r2SCAN gives LiMg2Mn3O8 (space group R3m) a net magnetization of 0.71 μB/atom.
PBE+D3(BJ) gives Al3As2Sb (space group I-4m2) a calculated band gap of 1.24 eV.